Simulation summary

Pb2Cd6Se4Te3S (Fmm2) | HSE06 hybrid DFT (remark: doubtful: the cell and its end members may not have kept one structure) | mixing energy relative to PbCd3Se2Te2 and PbCd3Se2S2 in the Pmm2 structure: -2.792 meV/atom